Task: estimate the r2SCAN+rVV10 with HSE06 band edges result for Pnma NiSi(001) on I41/a ZrGeO4(001) (remark: this method failed a lab check: a barrier's change between two metals on one substrate).
Answer: electron barrier height 0.998 eV and hole barrier height 4.82 eV

Task: estimate the r2SCAN+rVV10 with HSE06 band edges result for magnesium(0001) on SiC₂N₄(111) (remark: this method failed a lab check: a barrier's change between two metals on one substrate).
Answer: electron barrier height 2.12 eV and hole barrier height 3.45 eV

Task: estimate the r2SCAN+rVV10 with HSE06 band edges result for nickel disilicide (110) on beryllium selenide (110) (remark: this method failed a lab check: a barrier's change between two metals on one substrate).
Answer: electron barrier height 1.50 eV and hole barrier height 1.84 eV

Task: estimate the r2SCAN+rVV10 with HSE06 band edges result for the zirconium carbide (100)/ML WSSe (S side down) contact (remark: this method failed a lab check: a barrier's change between two contacts, against spectra).
Answer: electron barrier height 0.193 eV and hole barrier height 1.74 eV

Task: estimate the r2SCAN+rVV10 with HSE06 band edges result for gold(111) on disilicon dinitride oxide (010) (remark: this method failed a lab check: a barrier's change between two metals on one substrate).
Answer: electron barrier height 4.63 eV and hole barrier height 2.02 eV

Q: What does r2SCAN+rVV10 with HSE06 band edges give for Pt₃Si(110) on hexagonal gallium nitride (101̄0) (remark: this method failed a lab check: a barrier's change between two metals on one substrate)?
A: The electron barrier height is 1.62 eV and the hole barrier height is 1.58 eV.

Q: What does r2SCAN+rVV10 with HSE06 band edges give for Pm-3m LuMg(100) on Pnma LaBO3(101) (remark: this method failed a lab check: a barrier's change between two metals on one substrate)?
A: The electron barrier height is 1.39 eV and the hole barrier height is 5.34 eV.

Q: What does r2SCAN+rVV10 with HSE06 band edges give for P-3m1 ZrTe2(0001) on Fm-3m LiI(110) (remark: this method failed a lab check: a barrier's change between two metals on one substrate)?
A: The electron barrier height is 3.56 eV and the hole barrier height is 1.41 eV.

Task: estimate the r2SCAN+rVV10 with HSE06 band edges result for platinum diselenide (0001) on zinc pyrovanadate (021) (remark: this method failed a lab check: a barrier's change between two metals on one substrate).
Answer: electron barrier height 0.450 eV and hole barrier height 3.00 eV

Task: estimate the r2SCAN+rVV10 with HSE06 band edges result for Fm-3m Al(100) on P4/nmm BiOI(001), fit 2 (remark: this method failed a lab check: a barrier's change between two metals on one substrate).
Answer: electron barrier height -0.311 eV and hole barrier height 2.32 eV

Task: estimate the r2SCAN+rVV10 with HSE06 band edges result for the rhodium(111)–tetragonal zirconia-structured hafnium oxide (101) interface.
Answer: electron barrier height 2.95 eV

Task: estimate the r2SCAN+rVV10 with HSE06 band edges result for tetragonal yttrium disilicide (001) on hexagonal zinc sulfide (101̄0) [4H polytype] (remark: this method failed a lab check: a barrier's change between two metals on one substrate).
Answer: electron barrier height 1.78 eV and hole barrier height 1.66 eV

Q: What does r2SCAN+rVV10 with HSE06 band edges give for palladium(100) on AlInN₂(010) [wurtzite (10-10)] (remark: this method failed a lab check: a barrier's change between two metals on one substrate)?
A: The electron barrier height is 1.18 eV and the hole barrier height is 1.33 eV.

Task: estimate the r2SCAN+rVV10 with HSE06 band edges result for diiridium phosphide (111) on lanthanum oxyorthosilicate (100) (remark: this method failed a lab check: a barrier's change between two metals on one substrate).
Answer: electron barrier height 3.18 eV and hole barrier height 3.06 eV

Q: What does r2SCAN+rVV10 with HSE06 band edges give for niobium phosphide (101) on lead sesquioxide (101̄) (remark: this method failed a lab check: a barrier's change between two metals on one substrate)?
A: The electron barrier height is 0.0852 eV and the hole barrier height is 1.90 eV.

Task: estimate the r2SCAN with HSE06 band edges result for Yb on SiGe(110).
Answer: electron barrier height 0.688 eV and hole barrier height 0.346 eV